Calculated properties

[PBE] hexagonal Au1 K1 Te1 (P-6m2): energy of formation = -0.68 eV per atom
[r²SCAN+rVV10] NaSc2I6 (P3): energy of formation = -1.42 eV per atom
[r²SCAN+rVV10] Ba2Lu6S11 (C2/m): energy of formation = -2.40 eV per atom
[r2SCAN] orthorhombic Mg1 Si1 Yb1 (Pnma): energy of formation = -0.53 eV per atom
[r²SCAN+U] rhombohedral Fe8 K2 Mn2 O17 Ti1 (R-3m): energy of formation = -1.95 eV per atom
[r2SCAN] tetragonal H1 N1 Np1 (P4/nmm): energy of formation = -1.16 eV per atom
[r2SCAN] tetragonal Ir2 Np1 Si2 (I4/mmm): energy of formation = -0.85 eV per atom
[r2SCAN] rhombohedral Cu6 Ni1 S7 (R3): energy of formation = -0.30 eV per atom
[r²SCAN+U] triclinic Ag1 F7 V1 (P-1): energy of formation = -2.31 eV per atom
[r2SCAN] LuVO3 perovskite: energy of formation = -3.27 eV per atom
[r²SCAN+U] K3U4O12 (P4mm): energy of formation = -3.17 eV per atom
[r2SCAN] trigonal La1 Li3 P2 (P-3m1): energy of formation = -1.16 eV per atom
[r2SCAN] orthorhombic CaMoO3, spin-unpolarized: energy of formation = -2.57 eV per atom [experiment: CaMoO3 (Pnma): formation enthalpy = -296 kcal/mol (298 K)]
[r²SCAN+rVV10] Pb3O2(SO4) (P21/m): energy of formation = -1.50 eV per atom [experiment: formation enthalpy = -334.4 kcal/mol (298 K)]
[HSE06] triclinic As3 Cu4 P5 Si1 (P-1): energy of formation = -0.14 eV per atom
[r2SCAN] trigonal iron vanadate (P3_121): energy of formation = -2.13 eV per atom [experiment: FeVO4 (P-1): formation enthalpy = -277.72 kcal/mol, or -2.0072 eV/atom (298 K)]